DFT-r2SCAN gives a (101̄0) slab of SrMg₂ Laves phase a surface energy of 0.6 J/m^2.
DFT-r2SCAN predicts that a (101) slab of Cu₂Pt₄SiB₂S₁₀ (space group P222₁) (remark: may be polar) has a surface energy of 0.8 J/m^2.
DFT-r2SCAN gives a (111) slab of Bi₃Co₃O₁₁ (space group Pn3̄) a surface energy of 1.0 J/m^2.
DFT-r2SCAN gives a (110) slab of ordered In₀.₂₅Ga₁.₇₅O₃ (space group P1̄) a surface energy of 0.6 J/m^2.
r²SCAN+rVV10 gives a (101̄1) slab of NF₃ (nitrogen trifluoride) (space group R3m) a surface energy of 0.1 J/m^2.
DFT-PBEsol predicts that a (011̄2) slab of Y₂Cu₃Zn₈Ga₆ (space group R3̄m) has a surface energy of 1.1 J/m^2.
DFT-r2SCAN predicts that the (113) surface of Co6AlGe (space group P4/mmm) has a surface energy of 2.2 J/m^2.
DFT-r2SCAN gives a (001) slab of protoenstatite (magnesium metasilicate) a surface energy of 1.3 J/m^2.
DFT-r2SCAN gives a (011̄1) slab of Lu₅Zr₃Co₁₆ (space group P3m1) a surface energy of 2.0 J/m^2.
DFT-r2SCAN gives a (010) slab of BaAg₈ (space group Cmmm) a surface energy of 0.6 J/m^2.
r²SCAN+rVV10 gives a (112) slab of KPt₂In (space group I4̄2d) (remark: perhaps lowered by a distortion) a surface energy of 0.1 J/m^2.
DFT-r2SCAN predicts that a (010) slab of ordered Fe₇Ga₀.₅Al₀.₅ (space group Cmmm) has a surface energy of 2.4 J/m^2.
DFT-r2SCAN predicts that a (101̄4) slab of Al₆MoO₁₂ (space group R3̄) has a surface energy of 1.8 J/m^2.
DFT-r2SCAN predicts that the (331) surface of MgPt6Al (space group Fm-3m) has a surface energy of 1.9 J/m^2.
r²SCAN+rVV10 gives a (112̄1) slab of Zn₃SbTe₂ (space group P3m1) a surface energy of 0.4 J/m^2.
DFT-r2SCAN predicts that the (0001) surface of Au2In3 (space group P63/mmc) has a surface energy of 0.7 J/m^2.